Simulation summary

We ran PET-OMat-S (machine-learned potential) on orthorhombic zirconium titanium vanadium silicide (ZrTiV2Si4) (Pmm2) (remark: without LO-TO splitting) and found that its top zone-centre optical mode is 404 1/cm. We ran PBE+D3(BJ) on ReMoS4 (Pmma) (at 2 GPa) and found that its mean atomic volume is 16.5 Å^3/atom. When Mg3ZnO4 (Pm-3m) is calculated with PBE, the mean atomic volume is 9.8 Å^3/atom. We ran CHGNet 0.3.0+D3(BJ) (machine-learned potential) on rhombohedral As1 Cd2 Cl1 (R3m) (-1.2% isotropic strain within the (0001) plane) (remark: doubtful: it relaxed to a cell whose proportions differ from the given one's by over 8%) and found that its elastic strain energy is 1.662 meV per atom and its direction-averaged in-plane stress σip (positive for tension) is -0.843 GPa. We ran PBE on tetragonal potassium lanthanum tin oxide (KLaSn2O6) (P4/mmm) (remark: doubtful: it includes the strain energy of another functional's geometry) and found that its formation energy per atom is -1.91 eV per atom. When hexagonal Ag3Au3Sn2 intermetallic (P-6m2) is calculated with LDA, the density of states N(E) averaged over approximately EF ± 0.2 eV is 0.287 states/eV per atom. When a sheet of PbI2 (+2% biaxial strain in its plane) is calculated with TPSS, the IP is 6.59 eV. When CsCl-type RhMn is calculated with PBEsol, the formation energy per atom is -0.08 eV per atom.